According to r²SCAN on HSE06 geometries, a Ga–O defect pair (Ga_{Si}–O_{i}) in 4H-silicon carbide (P6_3mc, no. 186) (4H polytype, charge 0, spin 1/2, on the quasi-cubic site of Si, about Cs symmetry, nucleus: Ga with 3 C at 1.94 to 1.96 Å and 1 O at 2.01 Å, part of the defect, 2.45 Å from the atom with the most spin) (remark: rough, as it's sensitive to the k-mesh; the isotropic part lacks core polarization; in a test radical the isotropic part was over 25% off the all-electron value) has an A_iso(⁶⁹Ga) of -34.1 MHz and an axial hyperfine coupling constant b of ⁶⁹Ga (with A∥ = a + 2b) of 4.87 MHz.